DFT results

crystal; symmetry; system; theory; result; expt.
zinc-blende AsGa; F-43m; at a pressure of 3 GPa; DFT (LDA); mh* (harmonic average over directions) 0.101 m_e; AsGa (F-43m) at ambient pressure: hole mass = 0.5 m_e (averaged)
Ca2O6ScTa; P4/mmm; -; HSE03; calculated band gap 3.05 eV; -
HfSnS2Se2; -; sheet; DFT-r2SCAN; electron work function 6.14 eV; -
GeHfO4; Pmmm; -; DFT-PBE; average electron effective mass 0.26 m_e; -